compound	symmetry	case	functional	remark	result
Cr3Ta4C7	R3	F substitutional on C (site 3 of 3), dopant: F, 14.3%	DFT (PBEsol)	-	density of states N(E) averaged over approximately E_F ± 0.4 eV 0.544 states/eV per atom; net spin magnetisation per cell 0.000 μB; highest spin magnetic moment among all atomic sites 0.000 μB; spin polarization near the Fermi level 20.21 %
TiPt5P	P4/mmm	-	SG4	-	density of states N(E) averaged over approximately E_F ± 0.4 eV 0.616 states/eV per atom
TaW3S5Se3	Cm	neutral S vacancy (site 5 of 5), 24-atom cell	rVV10	-	density of states N(E) averaged over approximately E_F ± 0.4 eV 0.380 states/eV per atom
NiCo4RhIr2	P4/mmm	neutral Rh-on-Ir antisite defect (next to 8 Co and 4 Ni), 32-atom simulation cell	DFT (PBEsol)	-	density of states N(E) averaged over approximately E_F ± 0.4 eV 1.566 states/eV per atom; spin polarization near the Fermi level -7.24 %; highest spin magnetic moment among all atomic sites 1.141 μB
Ga6CoLa	P4/mmm	Ge substitutional on Ga (next to 2 Co and 3 Ga), site fraction 1/24	r2SCAN+SOC	-	density of states N(E) averaged over approximately E_F ± 0.4 eV 0.378 states/eV per atom
Mg4Ta3TiN8	R-3m	-	hybrid DFT (HSE06)	-	density of states N(E) averaged over approximately E_F ± 0.4 eV 0.209 states/eV per atom
Al3Ag2La	P6/mmm	Zr substitutional on La, site fraction 1/9	r2SCAN+SOC	-	density of states N(E) averaged over approximately E_F ± 0.4 eV 0.285 states/eV per atom
V2Te	P4/nmm	I substitutional on Te, site fraction 1/8	DFT (r2SCAN)	-	density of states N(E) averaged over approximately E_F ± 0.4 eV 0.784 states/eV per atom
Sn2ZrTeSSe4	Cm	-	DFT (PBEsol)	-	density of states N(E) averaged over approximately E_F ± 0.4 eV 0.202 states/eV per atom
AuBa2Te2F2	P-4m2	neutral F vacancy defect (site 1 of 2), 28-atom simulation cell	mBEEF	-	density of states N(E) averaged over approximately E_F ± 0.4 eV 0.417 states/eV per atom
infinite-layer CuCaO2	-	-	r2SCAN+rVV10	-	density of states N(E) averaged over approximately E_F ± 0.4 eV 0.176 states/eV per atom
Si2GeSn	Pmm2	Bi substituting for Sn (next to 2 Ge and 2 Sn), 1 in 8	hybrid DFT (HSE06)	-	density of states N(E) averaged over approximately E_F ± 0.4 eV 0.152 states/eV per atom
PbO2	Pnma	Br substitutional on O (4-fold site), site fraction 1/16	mTASK	-	density of states N(E) averaged over approximately E_F ± 0.4 eV 0.077 states/eV per atom
YCoGa	P31m	-	BEEF-vdW	-	density of states N(E) averaged over approximately E_F ± 0.4 eV 0.864 states/eV per atom
AgCuPt2Mn4	C222	-	r2SCAN+rVV10	not the ground state	density of states N(E) averaged over approximately E_F ± 0.4 eV 0.414 states/eV per atom; spin polarization near the Fermi level -32.68 %; highest spin magnetic moment among all atomic sites 4.136 μB
Ir2Y5	C2/c	-	hybrid DFT (HSE06)	-	density of states N(E) averaged over approximately E_F ± 0.4 eV 0.772 states/eV per atom
Pt3S2Se2Te2	P3m1	N substitutional on S (site 2 of 2), site fraction 1/8	r2SCAN+D3(BJ)	-	density of states N(E) averaged over approximately E_F ± 0.4 eV 0.244 states/eV per atom
Al3GaFe4	Pmmm	-	DFT (PBEsol)	-	density of states N(E) averaged over approximately E_F ± 0.4 eV 1.101 states/eV per atom; spin polarization near the Fermi level -57.48 %; highest spin magnetic moment among all atomic sites 0.988 μB
MoTiCN	P-3m1	Nb substitutional on Ti (next to 6 N), site fraction 1/8	DFT (PBEsol)	-	density of states N(E) averaged over approximately E_F ± 0.4 eV 0.446 states/eV per atom
VNb2ZrN4	Pmm2	W substitutional on Nb (site 1 of 2), site fraction 1/8	HSE12s	-	density of states N(E) averaged over approximately E_F ± 0.4 eV 0.263 states/eV per atom
NbBaAs	P4/nmm	neutral As vacancy defect, 48-atom simulation cell	BEEF-vdW	-	density of states N(E) averaged over approximately E_F ± 0.4 eV 0.536 states/eV per atom
Al2Pt3La	Cmcm	neutral La self-interstitial, 24-atom simulation cell	HISS	-	density of states N(E) averaged over approximately E_F ± 0.4 eV 0.348 states/eV per atom
A15 IrTi3	-	Rh substitutional on Ir, site fraction 1/8	DFT (r2SCAN)	-	density of states N(E) averaged over approximately E_F ± 0.4 eV 1.252 states/eV per atom
In2AgCuNi2	Amm2	-	DFT (LDA)	-	density of states N(E) averaged over approximately E_F ± 0.4 eV 0.438 states/eV per atom